Relaxed structures from a DFT study of Sb on S's site in Ge4SeS3 (P-1)

They can include metastable forms and reference structures, such as a clean host or a free molecule. Learned potentials proposed many of the starting structures, and made any amorphous part.

A periodic cell (Ge32S23SbSe8, charge -1), relaxed in r2SCAN+rVV10:
64
Lattice="2.3529 -11.3034 -0.0003 -11.5463 -0.0593 -0.0006 -3.515 2.8268 -10.6645" pbc="T T T"
Ge -1.075 -7.398 -9.49
Ge -6.823 -7.466 -9.443
Ge -10.29 -4.637 -9.401
Ge -4.492 -4.631 -9.402
Ge -8.013 -1.802 -9.429
Ge -2.26 -1.706 -9.44
Ge -11.508 1.001 -9.385
Ge -5.665 1.009 -9.387
S -9.205 -7.879 -9.095
S -3.427 -7.874 -9.071
S -12.676 -5.026 -9.112
S -6.877 -5.048 -9.097
S -10.39 -2.222 -9.094
S -4.629 -2.194 -9.092
S -13.872 0.622 -9.071
S -8.065 0.603 -9.083
Se -0.571 -7.701 -6.999
S -9.739 -5.041 -7.035
S -3.96 -5.03 -7.024
S -10.934 0.601 -7.031
S -5.19 0.613 -7.023
Se -6.319 -7.826 -6.941
Se -7.518 -2.173 -6.931
Se -1.766 -2.097 -6.945
Ge -9.611 -7.441 -6.73
Ge -3.804 -7.424 -6.702
Ge -7.37 -4.691 -6.725
Ge -1.593 -4.629 -6.709
Ge -10.807 -1.785 -6.719
Ge -4.999 -1.778 -6.72
Ge -8.554 0.951 -6.701
Ge -2.863 1.093 -6.548
Ge -4.321 -9.586 -4.001
Ge -7.66 -6.807 -3.973
Ge -1.881 -6.581 -4.004
Ge -11.078 -3.884 -3.958
Ge -5.304 -3.884 -3.956
Ge -9.986 -9.498 -3.897
Sb -1.669 -9.242 -3.9
Ge -8.891 -1.15 -3.934
Ge -3.166 -1.059 -3.858
S -7.552 -9.19 -3.66
Se -10.914 -6.366 -3.733
Se -5.142 -6.416 -3.743
Se -6.42 -0.788 -3.719
Se -12.212 -0.711 -3.738
S -8.725 -3.53 -3.639
S -2.965 -3.477 -3.62
S -4.644 -9.195 -1.605
S -8.051 -6.356 -1.594
S -2.279 -6.301 -1.609
S -5.799 -3.543 -1.585
S -0.049 -3.461 -1.593
S -9.302 -0.688 -1.576
S 1.188 -9.133 -1.519
S -3.497 -0.705 -1.491
Ge -7.031 -9.555 -1.309
Ge -1.214 -9.561 -1.252
Ge -4.645 -6.781 -1.257
Ge -8.179 -3.941 -1.284
Ge -2.434 -3.897 -1.273
Ge -10.424 -6.768 -1.221
Ge -5.877 -1.125 -1.211
Ge -0.124 -1.057 -1.237

A periodic cell (Ge32S23SbSe8, charge +1), relaxed in r2SCAN+rVV10:
64
Lattice="2.3529 -11.3034 -0.0003 -11.5463 -0.0593 -0.0006 -3.515 2.8268 -10.6645" pbc="T T T"
Ge -6.844 -7.386 -9.456
Ge -8.035 -1.812 -9.45
Ge -1.036 -7.417 -9.398
Ge -10.29 -4.677 -9.367
Ge -4.554 -4.624 -9.399
Ge -2.247 -1.788 -9.429
Ge -11.429 0.983 -9.373
Ge -5.64 0.981 -9.357
S -3.372 -7.895 -9.053
S -12.676 -5.072 -9.075
S -6.93 -5.006 -9.065
S -10.406 -2.253 -9.088
S -4.635 -2.216 -9.117
S -13.837 0.58 -9.141
S -8.048 0.616 -9.109
S -9.177 -7.89 -9.047
S -3.986 -5.03 -7.057
Se -6.3 -7.83 -7.007
S -9.765 -5.086 -6.991
S -10.924 0.591 -7.023
S -5.121 0.587 -7.011
Se -0.534 -7.837 -6.905
Se -7.538 -2.167 -6.947
Se -1.768 -2.132 -6.929
Ge -8.543 0.947 -6.75
Ge -2.727 0.919 -6.773
Ge -9.572 -7.469 -6.655
Ge -3.809 -7.412 -6.711
Ge -7.399 -4.683 -6.672
Ge -1.617 -4.66 -6.698
Ge -10.795 -1.809 -6.717
Ge -5.02 -1.823 -6.725
Ge -4.366 -9.614 -4.147
Ge -1.931 -6.472 -3.995
Ge -11.067 -3.844 -3.958
Ge -5.338 -3.828 -3.959
Ge -8.858 -1.153 -3.989
Ge -7.73 -6.747 -3.94
Ge -3.135 -1.014 -3.859
Ge -10.025 -9.504 -3.829
Se -5.204 -6.367 -3.765
Sb -1.729 -9.13 -3.732
Se -10.961 -6.334 -3.69
Se -6.372 -0.772 -3.732
Se -12.19 -0.689 -3.713
S -7.631 -9.142 -3.639
S -8.71 -3.519 -3.645
S -2.985 -3.419 -3.633
S -4.601 -9.176 -1.73
S -8.098 -6.325 -1.571
S -2.341 -6.26 -1.618
S -5.804 -3.515 -1.573
S -0.045 -3.439 -1.591
S -9.258 -0.682 -1.607
S 1.175 -9.096 -1.471
S -3.459 -0.682 -1.482
Ge -6.967 -9.593 -1.317
Ge -4.696 -6.759 -1.302
Ge -8.191 -3.899 -1.277
Ge -2.453 -3.846 -1.28
Ge -10.462 -6.701 -1.197
Ge -11.618 -1.112 -1.211
Ge -5.87 -1.098 -1.208
Ge -1.122 -9.62 -1.137

A periodic cell (Ge32S23SbSe8, charge +1, atomic moments summing to 1.3 μB), relaxed in r2SCAN+rVV10:
64
Lattice="2.3529 -11.3034 -0.0003 -11.5463 -0.0593 -0.0006 -3.515 2.8268 -10.6645" pbc="T T T"
Ge -6.824 -7.417 -9.444
Ge -1.056 -7.401 -9.441
Ge -10.296 -4.652 -9.364
Ge -4.532 -4.617 -9.389
Ge -8.035 -1.798 -9.443
Ge -2.251 -1.778 -9.419
Ge -11.444 0.994 -9.374
Ge -5.675 1.009 -9.39
S -9.179 -7.881 -9.084
S -3.407 -7.87 -9.078
S -6.908 -5.018 -9.079
S -10.409 -2.232 -9.087
S -4.637 -2.201 -9.105
S -13.845 0.583 -9.126
S -8.079 0.622 -9.11
S -12.676 -5.058 -9.024
Se -6.317 -7.819 -6.972
Se -0.537 -7.793 -6.965
S -9.749 -5.064 -7.013
S -4.004 -5.021 -7.035
S -10.941 0.596 -7.017
S -5.157 0.619 -7.044
Se -7.533 -2.151 -6.942
Se -1.77 -2.123 -6.905
Ge -2.779 0.98 -6.75
Ge -9.575 -7.459 -6.71
Ge -3.817 -7.42 -6.726
Ge -7.387 -4.668 -6.697
Ge -1.665 -4.643 -6.664
Ge -10.796 -1.803 -6.716
Ge -5.024 -1.781 -6.723
Ge -8.556 0.955 -6.738
Ge -4.361 -9.614 -4.078
Ge -7.709 -6.778 -3.965
Ge -1.836 -6.592 -3.954
Ge -11.067 -3.844 -3.962
Ge -5.341 -3.844 -3.965
Ge -8.871 -1.156 -3.973
Ge -9.986 -9.508 -3.851
Sb -1.699 -9.271 -3.86
Se -5.193 -6.378 -3.759
Ge -3.106 -1.039 -3.829
Se -10.938 -6.346 -3.743
S -8.715 -3.532 -3.652
S -2.967 -3.454 -3.66
Se -6.392 -0.781 -3.745
Se -12.175 -0.715 -3.713
S -7.597 -9.171 -3.65
S -4.631 -9.18 -1.683
S -8.095 -6.342 -1.586
S -2.327 -6.279 -1.634
S -5.801 -3.521 -1.591
S -0.033 -3.471 -1.595
S -9.26 -0.696 -1.597
S 1.186 -9.104 -1.479
S -3.462 -0.701 -1.472
Ge -7 -9.585 -1.304
Ge -4.703 -6.77 -1.286
Ge -8.189 -3.92 -1.283
Ge -2.431 -3.859 -1.289
Ge -1.159 -9.578 -1.173
Ge -10.46 -6.732 -1.206
Ge -11.612 -1.127 -1.205
Ge -5.868 -1.104 -1.208

A periodic cell (Ge32S23SbSe8, charge +3), relaxed in r2SCAN+rVV10:
64
Lattice="2.3529 -11.3034 -0.0003 -11.5463 -0.0593 -0.0006 -3.515 2.8268 -10.6645" pbc="T T T"
Ge -8.044 -1.81 -9.464
Ge -6.818 -7.381 -9.437
Ge -1.038 -7.411 -9.405
Ge -10.3 -4.675 -9.35
Ge -4.562 -4.598 -9.391
Ge -2.246 -1.839 -9.413
Ge -11.392 0.959 -9.359
Ge -5.662 1 -9.371
S -13.817 0.533 -9.176
S -9.145 -7.906 -9.063
S -3.374 -7.873 -9.063
S -10.412 -2.263 -9.077
S -4.646 -2.204 -9.11
S -8.072 0.626 -9.126
S -6.912 -4.998 -9.05
S -12.66 -5.099 -8.917
Se -0.5 -7.867 -6.957
Se -6.302 -7.828 -6.997
S -9.742 -5.1 -7.016
S -4.035 -5.022 -7.046
Se -7.541 -2.14 -6.956
S -10.933 0.562 -6.994
S -5.134 0.617 -7.032
Se -1.773 -2.145 -6.87
Ge -8.545 0.934 -6.762
Ge -2.73 0.899 -6.82
Ge -9.535 -7.493 -6.693
Ge -3.82 -7.424 -6.727
Ge -7.4 -4.651 -6.66
Ge -10.79 -1.84 -6.711
Ge -5.039 -1.787 -6.714
Ge -1.748 -4.637 -6.612
Ge -4.368 -9.618 -4.173
Ge -1.785 -6.616 -4.108
Ge -7.752 -6.736 -3.976
Ge -11.049 -3.843 -4.001
Ge -5.412 -3.765 -3.95
Ge -8.854 -1.161 -4.02
Ge -10.004 -9.507 -3.776
Sb -1.697 -9.343 -3.782
Se -10.938 -6.364 -3.767
Se -5.245 -6.313 -3.784
Se -6.366 -0.771 -3.751
S -8.715 -3.531 -3.665
S -3.033 -3.304 -3.687
Ge -3.069 -0.924 -3.669
Se -12.181 -0.694 -3.658
S -7.642 -9.137 -3.65
S -4.596 -9.149 -1.768
S -2.364 -6.227 -1.793
S -8.148 -6.321 -1.591
S -5.837 -3.494 -1.58
S -0.033 -3.492 -1.634
S -9.217 -0.693 -1.624
S 1.166 -9.067 -1.428
S -3.466 -0.66 -1.379
Ge -6.958 -9.601 -1.317
Ge -4.703 -6.744 -1.345
Ge -8.225 -3.904 -1.281
Ge -2.435 -3.835 -1.314
Ge 1.044 -6.624 -1.209
Ge -5.912 -1.079 -1.182
Ge -1.156 -9.529 -1.067
Ge -11.539 -1.167 -1.118

A periodic cell (Ge32S23SbSe8, atomic moments summing to 0.6 μB), relaxed in r2SCAN+rVV10:
64
Lattice="2.3529 -11.3034 -0.0003 -11.5463 -0.0593 -0.0006 -3.515 2.8268 -10.6645" pbc="T T T"
Ge -6.825 -7.429 -9.444
Ge -1.051 -7.397 -9.444
Ge -10.287 -4.647 -9.377
Ge -4.515 -4.626 -9.391
Ge -8.028 -1.802 -9.443
Ge -2.259 -1.745 -9.432
Ge -11.475 1.007 -9.379
Ge -5.666 1.004 -9.376
S -9.193 -7.873 -9.08
S -3.403 -7.875 -9.068
S -12.676 -5.037 -9.093
S -6.899 -5.028 -9.082
S -10.402 -2.228 -9.089
S -4.632 -2.202 -9.099
S -13.869 0.609 -9.103
S -8.071 0.614 -9.1
Se -6.313 -7.823 -6.965
S -9.748 -5.056 -7.009
S -3.971 -5.025 -7.031
S -10.946 0.608 -7.025
S -5.165 0.613 -7.017
Se -0.552 -7.761 -6.949
Se -7.526 -2.163 -6.941
Se -1.77 -2.105 -6.936
Ge -9.586 -7.448 -6.699
Ge -3.807 -7.418 -6.708
Ge -7.379 -4.681 -6.703
Ge -1.601 -4.636 -6.705
Ge -10.805 -1.787 -6.717
Ge -5.014 -1.791 -6.715
Ge -8.559 0.955 -6.726
Ge -2.794 1.009 -6.702
Ge -4.339 -9.625 -4.081
Ge -7.696 -6.79 -3.959
Ge -1.89 -6.546 -4.002
Ge -11.071 -3.882 -3.96
Ge -5.32 -3.869 -3.963
Ge -8.873 -1.168 -3.96
Ge -10.003 -9.512 -3.854
Ge -3.149 -1.045 -3.855
Sb -1.696 -9.205 -3.786
Se -5.172 -6.406 -3.762
S -7.588 -9.18 -3.655
Se -10.926 -6.362 -3.714
Se -6.397 -0.804 -3.73
Se -12.197 -0.715 -3.726
S -8.715 -3.541 -3.646
S -2.972 -3.46 -3.635
S -4.622 -9.197 -1.678
S -8.072 -6.351 -1.582
S -2.312 -6.299 -1.619
S -5.8 -3.541 -1.583
S -0.047 -3.461 -1.594
S -9.278 -0.699 -1.593
S 1.198 -9.126 -1.484
S -3.47 -0.724 -1.48
Ge -6.996 -9.584 -1.315
Ge -4.674 -6.781 -1.287
Ge -8.183 -3.933 -1.283
Ge -2.443 -3.892 -1.284
Ge -1.145 -9.621 -1.171
Ge -10.44 -6.746 -1.206
Ge -11.644 -1.125 -1.23
Ge -5.872 -1.125 -1.209

A periodic cell (Ge32S23SbSe8, charge +2, atomic moments summing to 0.6 μB), relaxed in r2SCAN+rVV10:
64
Lattice="2.3529 -11.3034 -0.0003 -11.5463 -0.0593 -0.0006 -3.515 2.8268 -10.6645" pbc="T T T"
Ge -8.087 -1.761 -9.475
Ge -2.309 -1.726 -9.483
Ge -12.544 -7.431 -9.401
Ge -6.894 -7.372 -9.416
Ge -11.446 1.012 -9.397
Ge -5.726 1.001 -9.425
Ge -10.283 -4.644 -9.336
Ge -4.569 -4.543 -9.313
S -13.873 0.618 -9.178
S -8.113 0.677 -9.15
S -9.233 -7.864 -9.076
S -3.429 -7.83 -9.148
S -6.937 -4.968 -9.055
S -10.44 -2.219 -9.077
S -4.669 -2.135 -9.117
S -12.674 -5.042 -9.018
S -5.178 0.685 -7.078
Se -6.378 -7.776 -6.957
S -9.768 -5.048 -6.974
S -4.023 -4.982 -6.997
Se -7.569 -2.115 -6.972
S -10.953 0.619 -7.031
Se -0.593 -7.817 -6.889
Se -1.754 -2.153 -6.905
Ge -8.573 0.994 -6.759
Ge -2.784 0.973 -6.822
Ge -9.606 -7.448 -6.683
Ge -3.901 -7.363 -6.714
Ge -7.408 -4.637 -6.662
Ge -10.758 -1.77 -6.699
Ge -5.084 -1.711 -6.746
Ge -1.634 -4.697 -6.646
Ge -2.852 -1.358 -4.491
Ge -4.327 -9.616 -4.079
Ge -5.299 -3.867 -3.994
Ge -8.978 -1.188 -4.011
Ge -7.677 -6.794 -3.943
Ge -11.078 -3.92 -3.947
Ge -9.975 -9.557 -3.812
Se -6.514 -0.783 -3.808
Sb -1.629 -9.639 -3.688
Ge -1.819 -6.866 -3.665
Se -10.94 -6.433 -3.674
Se -5.163 -6.381 -3.737
S -8.724 -3.561 -3.677
S -2.88 -3.642 -3.735
Se -12.096 -0.773 -3.736
S -7.556 -9.194 -3.645
S -3.649 -0.274 -1.902
S -4.571 -9.212 -1.684
S -8.013 -6.327 -1.574
S -5.752 -3.463 -1.633
S 0.005 -3.514 -1.56
S -9.29 -0.72 -1.613
S 1.304 -9.109 -1.412
S -2.306 -6.264 -1.449
Ge -6.976 -9.614 -1.306
Ge -8.132 -3.901 -1.321
Ge -2.402 -3.814 -1.337
Ge -5.949 -1.013 -1.327
Ge -4.7 -6.79 -1.246
Ge -10.352 -6.745 -1.169
Ge -11.636 -1.169 -1.211
Ge -0.927 -9.559 -0.543

A periodic cell (Ge32S23SbSe8, charge -1), relaxed in r2SCAN+rVV10 with forces of up to 0.23 eV/Å left:
64
Lattice="2.3529 -11.3034 -0.0003 -11.5463 -0.0593 -0.0006 -3.515 2.8268 -10.6645" pbc="T T T"
Ge -1.143 -7.571 -9.46
Ge -6.902 -7.406 -9.438
Ge -10.141 -4.597 -9.372
Ge -13.718 -1.869 -9.375
Ge -7.992 -1.767 -9.412
Ge -11.489 1.038 -9.383
Ge -4.44 -4.678 -9.254
Ge -5.716 1.029 -9.349
Sb -12.796 -4.972 -9.247
S -3.512 -7.897 -9.061
S -9.275 -7.842 -9.086
S -6.91 -5.006 -9.065
S -4.532 -2.258 -9.07
S -10.331 -2.18 -9.083
S -13.836 0.574 -9.06
S -8.084 0.629 -9.061
Se -0.614 -7.801 -6.965
S -9.741 -5.01 -7
S -10.94 0.622 -7.022
S -5.139 0.596 -7.003
Se -6.396 -7.797 -6.937
S -4.067 -5.017 -6.886
Se -7.473 -2.156 -6.924
Se -1.728 -2.078 -6.86
Ge -9.665 -7.412 -6.692
Ge -3.887 -7.433 -6.669
Ge -7.364 -4.687 -6.696
Ge -10.76 -1.777 -6.707
Ge -4.969 -1.792 -6.71
Ge -8.585 0.994 -6.699
Ge -2.763 0.996 -6.693
Ge -1.669 -4.606 -6.571
Ge -9.932 -9.527 -4.01
Ge -4.139 -9.504 -3.975
Ge -7.696 -6.753 -3.996
Ge -1.88 -6.732 -4.014
Ge -11.103 -3.915 -4.019
Ge -5.327 -3.861 -3.978
Ge -8.897 -1.106 -3.954
Ge -3.112 -1.078 -3.973
Se -10.936 -6.412 -3.756
Se -12.15 -0.749 -3.776
S -7.552 -9.155 -3.683
S -1.766 -9.158 -3.68
Se -5.181 -6.386 -3.745
S -8.725 -3.499 -3.675
S -2.965 -3.476 -3.664
Se -6.382 -0.723 -3.741
S -4.621 -9.161 -1.604
S 1.15 -9.166 -1.647
S -8.043 -6.316 -1.629
S -2.275 -6.308 -1.63
S -5.798 -3.504 -1.605
S -0.04 -3.49 -1.647
S -9.298 -0.675 -1.588
S -3.498 -0.657 -1.592
Ge -7.024 -9.551 -1.316
Ge -1.232 -9.534 -1.325
Ge -8.192 -3.914 -1.322
Ge -2.398 -3.907 -1.312
Ge -0.135 -1.064 -1.255
Ge -4.654 -6.737 -1.241
Ge -5.868 -1.091 -1.25
Ge -10.38 -6.816 -1.12

A periodic cell (Ge32S23SbSe8, charge +1), relaxed in r2SCAN+rVV10 with forces of up to 0.12 eV/Å left:
64
Lattice="2.3529 -11.3034 -0.0003 -11.5463 -0.0593 -0.0006 -3.515 2.8268 -10.6645" pbc="T T T"
Ge -4.816 -4.447 -9.881
Ge -1.038 -7.633 -9.433
Ge -6.852 -7.404 -9.436
Ge -8.027 -1.758 -9.368
Ge -2.232 -1.795 -9.436
Ge -11.458 1.026 -9.356
Ge -5.651 0.874 -9.325
S -3.376 -8.049 -9.102
S -9.205 -7.847 -9.073
S -7.055 -4.978 -9.092
Sb -1.55 -5.002 -9.114
Ge -10.327 -4.542 -9.126
S -4.634 -2.166 -9.136
S -10.383 -2.183 -8.988
S -13.827 0.579 -9.034
S -8.05 0.634 -9.035
S -3.558 -5.113 -7.352
Se -6.245 -7.732 -6.96
S -5.107 0.523 -6.961
S -10.917 0.688 -6.99
Se -0.536 -7.808 -6.94
S -9.678 -5.02 -6.893
Se -7.518 -2.128 -6.891
Se -1.751 -2.053 -6.854
Ge -3.679 -7.509 -6.78
Ge -9.561 -7.469 -6.701
Ge -7.296 -4.635 -6.684
Ge -4.987 -1.873 -6.722
Ge -8.537 1.047 -6.673
Ge -2.734 0.965 -6.659
Ge -10.787 -1.685 -6.601
Ge -1.473 -4.469 -6.259
Ge -9.908 -9.539 -4.025
Ge -4.161 -9.519 -3.99
Ge -7.713 -6.775 -3.957
Ge -1.939 -6.764 -3.963
Ge -3.095 -1.08 -3.984
Ge -11.093 -3.872 -3.94
Ge -5.376 -3.84 -3.911
Ge -8.869 -1.112 -3.936
Se -10.992 -6.402 -3.779
S -7.537 -9.168 -3.682
S -1.774 -9.151 -3.706
Se -5.21 -6.365 -3.719
S -2.974 -3.501 -3.672
Se -12.133 -0.752 -3.744
Se -6.362 -0.734 -3.727
S -8.719 -3.524 -3.65
S 1.126 -9.132 -1.665
S -4.637 -9.169 -1.614
S -8.13 -6.355 -1.574
S -5.825 -3.507 -1.551
S -0.047 -3.492 -1.599
S -9.265 -0.699 -1.57
S -3.478 -0.677 -1.605
S -2.387 -6.316 -1.548
Ge -1.238 -9.577 -1.371
Ge -7.028 -9.58 -1.312
Ge 1.042 -6.721 -1.29
Ge -8.225 -3.922 -1.283
Ge -2.428 -3.848 -1.297
Ge -4.794 -6.778 -1.227
Ge -11.637 -1.113 -1.231
Ge -5.864 -1.078 -1.231

A periodic cell (Ge32S23SbSe8, charge +1, atomic moments summing to 1.3 μB), relaxed in r2SCAN+rVV10:
64
Lattice="2.3529 -11.3034 -0.0003 -11.5463 -0.0593 -0.0006 -3.515 2.8268 -10.6645" pbc="T T T"
Ge -1.189 -7.534 -9.556
Ge -6.824 -7.447 -9.444
Ge -10.182 -4.488 -9.379
Ge -7.989 -1.752 -9.411
Ge -11.45 1.001 -9.37
Ge -5.705 1.002 -9.357
Ge -4.471 -4.627 -9.295
Ge -2.211 -1.794 -9.329
S -9.197 -7.869 -9.114
S -3.493 -7.904 -9.079
S -6.862 -5.024 -9.058
Sb -12.806 -4.941 -9.135
S -4.565 -2.222 -9.057
S -10.334 -2.147 -9.068
S -13.832 0.576 -9.07
S -8.072 0.63 -9.061
Se -0.575 -7.753 -7.059
S -9.71 -5.033 -7.077
S -10.925 0.626 -6.998
S -5.143 0.617 -7.002
Se -6.329 -7.802 -6.936
S -4.032 -5.021 -6.907
Se -7.486 -2.156 -6.925
Ge -9.621 -7.444 -6.766
Se -1.758 -2.036 -6.815
Ge -3.824 -7.436 -6.68
Ge -7.349 -4.678 -6.693
Ge -4.988 -1.773 -6.671
Ge -8.551 0.984 -6.681
Ge -2.78 1.038 -6.705
Ge -10.772 -1.757 -6.644
Ge -1.715 -4.531 -6.43
Ge -9.884 -9.574 -4.023
Ge -4.161 -9.515 -3.995
Ge -7.672 -6.802 -3.987
Ge -1.947 -6.72 -3.973
Ge -11.112 -3.901 -3.968
Ge -5.355 -3.855 -3.923
Ge -8.879 -1.127 -3.949
Ge -3.105 -1.07 -3.935
Se -10.973 -6.428 -3.821
S -7.518 -9.197 -3.663
S -1.79 -9.123 -3.722
Se -5.186 -6.381 -3.666
S -8.739 -3.533 -3.668
Se -12.122 -0.786 -3.727
Se -6.365 -0.735 -3.746
S -2.985 -3.469 -3.629
S 1.126 -9.141 -1.667
S -4.594 -9.2 -1.6
S -8.118 -6.36 -1.634
S -2.308 -6.322 -1.585
S -5.839 -3.518 -1.57
S -0.033 -3.534 -1.598
S -9.247 -0.715 -1.575
S -3.507 -0.637 -1.581
Ge -1.259 -9.521 -1.357
Ge -6.99 -9.594 -1.296
Ge -10.496 -6.79 -1.336
Ge -8.229 -3.937 -1.308
Ge -2.416 -3.901 -1.276
Ge -4.665 -6.814 -1.189
Ge -11.614 -1.154 -1.224
Ge -5.883 -1.088 -1.248

A periodic cell (Ge32S23SbSe8, charge +3), relaxed in r2SCAN+rVV10 with forces of up to 0.14 eV/Å left:
64
Lattice="2.3529 -11.3034 -0.0003 -11.5463 -0.0593 -0.0006 -3.515 2.8268 -10.6645" pbc="T T T"
Ge -1.545 -7.452 -10.358
Ge -4.576 -4.503 -9.548
Ge -6.806 -7.447 -9.446
Ge -8.038 -1.805 -9.364
Ge -2.284 -1.724 -9.384
Ge -5.747 0.933 -9.396
Ge -11.428 1.026 -9.35
S -3.567 -7.981 -9.239
S -13.869 0.664 -9.151
S -9.183 -7.857 -9.084
S -6.87 -5.004 -9.088
Ge -10.196 -4.585 -9.142
S -4.676 -2.123 -9.112
S -8.111 0.594 -9.058
S -10.406 -2.253 -9.011
Sb -12.754 -5.437 -8.633
S -3.784 -5.051 -7.142
Se -6.265 -7.782 -6.953
Se -0.54 -7.4 -7.008
S -10.927 0.64 -6.97
S -5.155 0.672 -7.027
S -9.509 -5.047 -6.912
Se -7.508 -2.151 -6.891
Ge -2.836 1.199 -6.857
Ge -3.728 -7.467 -6.805
Se -1.825 -1.901 -6.831
Ge -9.527 -7.435 -6.734
Ge -7.136 -4.659 -6.701
Ge -5.011 -1.738 -6.712
Ge -8.542 0.989 -6.682
Ge -10.826 -1.746 -6.618
Ge -1.897 -4.228 -5.731
Ge -9.793 -9.638 -4.094
Ge -4.19 -9.512 -4.013
Ge -8.836 -1.196 -4.006
Ge -3.124 -0.962 -3.975
Ge -7.671 -6.832 -3.938
Ge -1.925 -6.71 -3.908
Ge -10.998 -3.964 -3.946
Ge -5.467 -3.865 -3.929
Se -6.349 -0.738 -3.763
S -7.479 -9.244 -3.666
S -1.796 -9.094 -3.73
Se -10.948 -6.477 -3.723
Se -5.178 -6.378 -3.684
S -8.645 -3.606 -3.654
S -3.035 -3.403 -3.673
Se -12.109 -0.825 -3.708
S -4.59 -9.213 -1.618
S 1.069 -9.149 -1.638
S -8.094 -6.421 -1.558
S 0.015 -3.592 -1.569
S -5.807 -3.524 -1.565
S -9.208 -0.785 -1.606
S -3.532 -0.625 -1.624
S -2.329 -6.325 -1.535
Ge -1.385 -9.536 -1.372
Ge -6.964 -9.659 -1.312
Ge -10.462 -6.766 -1.26
Ge -8.185 -3.976 -1.265
Ge -11.523 -1.241 -1.293
Ge -5.906 -1.099 -1.255
Ge -4.73 -6.807 -1.189
Ge -2.364 -3.923 -1.203

A periodic cell (Ge32S23SbSe8, charge +3, atomic moments summing to 1.3 μB), relaxed in r2SCAN+rVV10:
64
Lattice="2.3529 -11.3034 -0.0003 -11.5463 -0.0593 -0.0006 -3.515 2.8268 -10.6645" pbc="T T T"
Ge -1.551 -7.421 -10.373
Ge -6.805 -7.443 -9.445
Ge -8.006 -1.83 -9.381
Ge -2.291 -1.711 -9.416
Ge -11.428 1.018 -9.395
Ge -5.752 0.987 -9.43
Ge -4.485 -4.533 -9.33
S -3.565 -7.925 -9.23
Ge -10.007 -4.673 -9.23
S -13.862 0.681 -9.18
S -9.179 -7.868 -9.078
S -6.835 -5.012 -9.053
S -10.361 -2.328 -9.056
S -4.663 -2.121 -9.094
S -8.092 0.566 -9.098
Sb -12.56 -5.467 -8.639
S -5.161 0.711 -7.081
Se -6.286 -7.823 -6.954
Se -0.511 -7.456 -7
S -10.904 0.576 -7.024
S -9.528 -5.082 -6.923
S -4.083 -4.966 -6.926
Se -7.497 -2.159 -6.9
Se -1.815 -1.914 -6.879
Ge -2.822 1.189 -6.885
Ge -3.778 -7.399 -6.768
Ge -9.494 -7.474 -6.713
Ge -10.8 -1.81 -6.68
Ge -5.002 -1.696 -6.711
Ge -8.533 0.95 -6.71
Ge -7.171 -4.677 -6.646
Ge -1.952 -4.304 -6.021
Ge -9.845 -9.595 -4.037
Ge -4.194 -9.504 -3.999
Ge -11.026 -3.936 -3.976
Ge -5.412 -3.858 -3.953
Ge -8.853 -1.185 -4.015
Ge -3.128 -0.99 -3.982
Ge -7.689 -6.817 -3.927
Ge -1.94 -6.7 -3.928
S -7.519 -9.234 -3.653
S -1.812 -9.094 -3.715
Se -10.963 -6.453 -3.729
Se -5.191 -6.38 -3.677
S -8.676 -3.584 -3.656
S -2.994 -3.418 -3.694
Se -12.141 -0.78 -3.681
Se -6.371 -0.723 -3.747
S -4.619 -9.203 -1.606
S 1.044 -9.088 -1.614
S -8.1 -6.401 -1.555
S 0.01 -3.581 -1.574
S -5.796 -3.531 -1.59
S -9.224 -0.774 -1.611
S -3.536 -0.62 -1.63
S -2.319 -6.317 -1.548
Ge -1.401 -9.522 -1.353
Ge -6.992 -9.659 -1.321
Ge -10.487 -6.685 -1.256
Ge -8.164 -3.964 -1.276
Ge -2.382 -3.918 -1.267
Ge -11.53 -1.23 -1.273
Ge -4.707 -6.79 -1.197
Ge -5.89 -1.111 -1.246

A periodic cell (Ge32S23SbSe8, atomic moments summing to 0.6 μB), relaxed in r2SCAN+rVV10:
64
Lattice="2.3529 -11.3034 -0.0003 -11.5463 -0.0593 -0.0006 -3.515 2.8268 -10.6645" pbc="T T T"
Ge -1.183 -7.558 -9.548
Ge -6.853 -7.426 -9.449
Ge -10.128 -4.572 -9.416
Ge -7.994 -1.759 -9.423
Ge -11.462 0.998 -9.382
Ge -5.72 1.027 -9.36
Ge -2.176 -1.832 -9.295
Ge -4.426 -4.657 -9.235
S -9.227 -7.876 -9.12
S -3.519 -7.891 -9.062
Sb -12.785 -4.966 -9.128
S -6.872 -5.018 -9.077
S -10.336 -2.176 -9.083
S -4.536 -2.248 -9.062
S -13.826 0.556 -9.072
S -8.085 0.631 -9.062
S -9.743 -5.042 -7.051
Se -0.599 -7.761 -7.042
S -10.924 0.606 -7.012
S -5.145 0.613 -7.012
Se -6.374 -7.811 -6.942
S -4.094 -5.004 -6.87
Se -7.482 -2.164 -6.928
Ge -9.643 -7.444 -6.763
Se -1.744 -2.044 -6.799
Ge -3.876 -7.433 -6.665
Ge -7.378 -4.695 -6.71
Ge -10.741 -1.788 -6.699
Ge -4.986 -1.777 -6.693
Ge -8.562 0.978 -6.691
Ge -2.78 1.033 -6.714
Ge -1.753 -4.548 -6.483
Ge -9.896 -9.572 -4.03
Ge -4.16 -9.509 -3.982
Ge -7.663 -6.794 -4.012
Ge -1.906 -6.726 -4.004
Ge -11.097 -3.912 -3.998
Ge -5.346 -3.858 -3.957
Ge -8.891 -1.12 -3.951
Ge -3.113 -1.069 -3.951
Se -10.934 -6.438 -3.822
Se -5.163 -6.389 -3.75
Se -12.138 -0.787 -3.752
S -7.524 -9.195 -3.687
S -1.784 -9.136 -3.714
S -8.726 -3.524 -3.677
Se -6.379 -0.729 -3.746
S -2.98 -3.465 -3.64
S 1.141 -9.16 -1.671
S -4.612 -9.169 -1.607
S -8.073 -6.36 -1.647
S -2.265 -6.316 -1.631
S -5.823 -3.514 -1.589
S -0.015 -3.532 -1.634
S -9.273 -0.699 -1.582
S -3.507 -0.635 -1.584
Ge -7.01 -9.571 -1.315
Ge -1.254 -9.519 -1.349
Ge -10.455 -6.803 -1.322
Ge -8.209 -3.942 -1.317
Ge -2.387 -3.914 -1.3
Ge -5.882 -1.088 -1.252
Ge -4.65 -6.751 -1.249
Ge -11.646 -1.156 -1.244
